r2SCAN+U predicts that Sr$_{3}$CoO$_{5}$ (P6$_{3}$mc) has a volume of 17 Å³ per atom.

r2SCAN predicts that ThCr2Si2-type LuIr$_{2}$Si$_{2}$ (I4/mmm) has a volume of 16 Å³ per atom.

r2SCAN+D4 gives Hg2AuTe2F (P-1) a volume of 26 Å³ per atom.

r2SCAN predicts that Li3Ag2Sb (P-62m) has a volume of 18 Å³ per atom.

r2SCAN+rVV10 gives KNa$_{2}$BP$_{2}$ (I4/mmm) a volume of 25 Å³ per atom.

r2SCAN+U gives CoVMoO7 (P-1) a volume of 13 Å³ per atom.

r2SCAN+rVV10 gives La2Eu2C2Cl5 (Immm) a volume of 24 Å³ per atom.

r2SCAN gives MnPtZn (P6$_{3}$/mmc) a volume of 15 Å³ per atom.